Calculated properties

SiC in R3m, No. 160; r2SCAN+rVV10; incompressibility 230 GPa [expt.: SiC (phase not stated): bulk modulus 220 GPa (approximate)]
MnFe2Ge2 in Pmma; DFT-r2SCAN; incompressibility 111 GPa
TcWAu8Sb6F48 in P-1, No. 2; r2SCAN+rVV10; incompressibility 24 GPa
V3Te in Pm-3n, No. 223; DFT-r2SCAN; incompressibility 191 GPa
NiPtBi2 in P-3m1; r2SCAN+rVV10; incompressibility 114 GPa
Bi2Se2S in R-3m, No. 166; DFT-r2SCAN; incompressibility 23 GPa
GaBe2Hg2CuTe6 in C2, No. 5; r2SCAN+rVV10; incompressibility 53 GPa
gamma-VLi3O4; r2SCAN+U; incompressibility 67 GPa
WTa2C2 in Pnma, No. 62; DFT-r2SCAN; incompressibility 314 GPa
NaLiMgSnSe4 in P21; r2SCAN+rVV10; incompressibility 31 GPa
Zn3Tl2Se4 in P-4m2, No. 115; r2SCAN+rVV10; incompressibility 40 GPa
Sn3HgCa2As2Se2 in P-3m1, No. 164; r2SCAN+rVV10; incompressibility 36 GPa
ordered In0.5GaAl0.5O3 in C2/c, No. 15; DFT-r2SCAN; incompressibility 182 GPa
TaNb2AuC2S in R3m; DFT-r2SCAN; incompressibility 194 GPa
BaCu2GeSe2S2 in Ama2; DFT-r2SCAN; incompressibility 50 GPa
VTaAl2N4 in Pmmn, No. 59; DFT-r2SCAN; incompressibility 312 GPa
FeCo2 in Fmmm; DFT-r2SCAN; incompressibility 200 GPa
NbRe2N2 in P63/mmc; DFT-r2SCAN; incompressibility 382 GPa
HgMgAgTlS4 in I-4, No. 82; DFT-r2SCAN; incompressibility 56 GPa
Hg2CaO2 in C2/m, No. 12; DFT-r2SCAN; incompressibility 51 GPa
CuTaO3 in R-3c; DFT-r2SCAN; incompressibility 236 GPa
TiFe2BiLa2Ca2RbO12 in P-1, No. 2; DFT-r2SCAN; incompressibility 69 GPa
GaBa3Te4Cl in I4/mcm, No. 140; r2SCAN+rVV10; incompressibility 34 GPa
NaCs2As in Cmcm, No. 63; r2SCAN+rVV10; incompressibility 13 GPa
Ac4Be3O9 in P212121; DFT-r2SCAN; incompressibility 72 GPa
Si5O4N4 in Pmc21, No. 26; DFT-r2SCAN; incompressibility 154 GPa
Mg2Cu3SbO6 in C2/m, No. 12; r2SCAN+rVV10; incompressibility 134 GPa
MgB2N2 in R-3m; r2SCAN+rVV10; incompressibility 262 GPa
Cu7Si2 in C2/c, No. 15; DFT-r2SCAN; incompressibility 162 GPa
Sn7InCu4Rh4Zr8 in P2, No. 3; DFT-r2SCAN; incompressibility 124 GPa
Ag3NaGe2O6 in P1, No. 1; DFT-r2SCAN; incompressibility 64 GPa
V10Mg11O21 in P-3m1, No. 164; DFT-r2SCAN; incompressibility 179 GPa